Computed values

According to DFT-LDA, HfTiS₂Se₂ (Pm, No. 6) has an electronic DOS in a window of about ±0.4 eV centered on the Fermi energy of 0.206 states/eV per atom.
At the DFT-LDA level, a free-standing 2D crystal of HfZr₂TiSe₈ (P2/m, No. 10) (1-layer) shows an electron affinity χ of 5.62 eV.
At the DFT (PBE) level, VWO₄ (Pc, No. 7) shows an electronic DOS in a window of about ±0.4 eV centered on the Fermi energy of 0.363 states/eV per atom, a near-E_F spin polarization of -1.43 % and a maximum site-projected spin moment of 1.621 μB.
At the RPBE level, CrCTe (Pmn2₁, No. 31) shows an electronic DOS in a window of about ±0.4 eV centered on the Fermi energy of 0.361 states/eV per atom, a near-E_F spin polarization of 62.44 % and a maximum site-projected spin moment of 2.521 μB.
According to DFT-LDA, Te substituting for Sb in In2PSb (P3m1) (under +0.5% of biaxial strain in the (0001) plane, 1 in 9) has an a-axis length of 4.351 Å, a unit cell dimension c of 7.136 Å, a mean dopant-site bond length (CN = 4) of 2.854 Å and a ΔV_atom/V_atom of -0.034 %.
At the MS2 level, Cd₆S₅Te (P1, No. 1) shows an effective mass of electrons of 0.13 m_e.
According to DFT (PBE), BaNb₂O₆ (P3̄1m, No. 162) (remark: doubtful) has an effective mass of electrons of 2.54 m_e.
According to WC, a neutral S-on-Cu antisite defect in CuCrS₂ (R3m, No. 160) ((0001)-oriented, in-plane biaxial strain of +3%, supercell size 28 atoms) has a total spin moment per cell of 20 μB and a maximum site-projected spin moment of 2.699 μB.
According to AM05+SOC, an In substitutional on Pd in SrPd₂As₂ (P4/mmm, No. 123) (In doping level: 25%) has an electronic DOS in a window of about ±0.4 eV centered on the Fermi energy of 0.377 states/eV per atom.
At the PBE+D3(BJ) level, a free-standing 2D crystal of 1T-SnS₂ (4-layer) shows a cleavage energy E_cl of 0.34 J/m^2.
At the r²SCAN+rVV10 level, the neutral S self-interstitial in TaWS₃Te (P3m1, No. 156) (vs. pure elements, 24 atoms/cell) shows a defect formation enthalpy ΔH_f of 3.48 eV.
At the DFT (PBE) level, a (101)-oriented Zr₂Si surface (I4/mcm, No. 140) (6.2 Å thick film) shows an electronic DOS in a window of about ±0.2 eV centered on the Fermi energy of 1.048 states/eV per atom.
At the DFT (r2SCAN) level, IrSi₂ (Fm3̄m, No. 225) shows a formation energy per atom of -0.54 eV/atom.
According to HSE06@PBE, a (112̄0)-oriented Al₂CO surface (P6̄m2, No. 187) (6.9 Å thick film) has a computed energy gap of 3.37 eV.
According to DFT (PBE), a free-standing 2D crystal of BiSbSe₂I₂ (Pmc2₁, No. 26) (1-layer) (remark: doubtful: it includes the strain energy of another functional's geometry) has a formation energy per atom of -0.41 eV/atom.
According to hybrid DFT (HSE06), CdZn2SSe2 (P3m1) has a computed energy gap of 2.35 eV.
According to HSE06@PBE, Se (P3₁21, No. 152) has a computed max. energy gap near E_F of 0.988 eV and a computed energy of the lowest unoccupied state relative to the highest occupied state of 0.988 eV. When it is measured, the band gap is 1.79 eV.
At the r²SCAN+D3(BJ) level, a free-standing 2D crystal of BiSbSe₂Te (R3m, No. 160) (1-layer) shows a VBM depth below vacuum of 5.79 eV.
According to DFT-LDA, a (010)-oriented C54-TiSi₂ surface (6.1 Å thick film) has a WF of 4.92 eV. As measured, TiSi2 (Fddd) has a work function of 3.95 eV.
At the DFT (PBEsol) level, a neutral missing In atom (next to 4 As) in InGaPAs (P3m1, No. 156) (periodic cell with 32 atoms) (remark: doubtful: the moment doesn't fit the electron count, so bands are partly filled on this k-mesh) shows a total spin moment per cell of 0.653 μB and a maximum site-projected spin moment of 0.063 μB.
At the PBE+D4 level, the (001) surface of stishovite (SiO2) (P42/mnm) (5.4 Å film) shows a VBM depth below vacuum of 8.20 eV. When SiO2 (amorphous) is measured, the ionisation energy is 9.4 eV.
According to WC, an O substitutional on N in rock-salt HfN (Fm3̄m, No. 225) (on 1 of 16 sublattice sites) (remark: doubtful: it includes the strain energy of another functional's geometry) has a substitution energy E_sub of -0.63 eV.
At the DFT (r2SCAN) level, a neutral missing Lu atom in LaLuO₃ (P3̄m1, No. 164) (periodic cell with 30 atoms) shows a total spin moment per cell of 3 μB and a maximum site-projected spin moment of 0.291 μB.
At the DFT (r2SCAN) level, a neutral missing Tl atom in TlAlF₄ (I4/mcm, No. 140) (periodic cell with 24 atoms) (remark: doubtful) shows a total spin moment per cell of 1 μB.